formula & space group & method & result \\
\hline
K$_2$O & Pnma & PBEsol & bulk modulus K 26 GPa \\
ordered ZnTe$_{0.875}$S$_{0.125}$ & P3m1 & r2SCAN & computed bandgap 1.45 eV \\